Simulation summary

formula; system; method; remark; quadrupole coupling C_Q of ¹⁷O [MHz]
a-InGaZnO4 model prepared by cooling at 270 K/ps; "O atom (bonded to 3 In and 2 Zn; 3.64 Å from the defect) at interstitial H (charge +1; as a hydroxyl; nearest metals Zn at 2.4 Å, Zn at 2.5 Å, Ga at 2.6 Å, In at 2.8 Å and Zn at 2.8 Å)"; HSE06 on r2SCAN geometries; "such values missed their lab check; a learned potential made the glass; includes a lasting rearrangement of the glass"; 1.84